α-cristobalite SiO2(101) with 4.9 single silanols per nm², reaction O-WF5* + H → O-WF4* + HF (ligand's removal by a hydrogen atom; following O-H* + WF6 → O-WF5* + HF; the grafted W is bonded to one O of the surface), 1.63 nm² cell; r²SCAN+rVV10 (remark: not checked against measurements); activation energy from the adsorbed state 0.35 eV; transition state energy ETS referenced to the non-interacting reactants 0.32 eV; reverse activation barrier Ea,r with respect to the adsorbed products 1.39 eV
Si(100)-(2×1), with one H on each dimer atom, reaction Si-H* + SiMe3(NMe2) → Si-NMe2* + SiHMe3 (SiMe3(NMe2) = (dimethylamino)trimethylsilane), 1.18 nm² cell; r²SCAN+rVV10 (remark: this method missed its lab check on barriers); activation barrier from the adsorbed state 1.36 eV; ΔETS (vs. separated reactants) 0.92 eV